Calculations on the complex formed by vanadium on the Si site and C on the Si site in 4H-SiC (4H polytype, charge -1, spin 1, on the quasi-cubic site of Si and the quasi-cubic site of Si, about C1 symmetry, nucleus: Si with 4 C at 1.85 to 1.91 Å, 3.06 Å from the atom with the most spin) with HSE06 (remark: the isotropic part lacks core polarization) yield a smallest-magnitude principal value of the ²⁹Si hyperfine tensor of -17.0 MHz, an intermediate-magnitude principal value of the ²⁹Si hyperfine tensor of -17.4 MHz and a largest-magnitude principal value of the ²⁹Si hyperfine tensor of -19.6 MHz.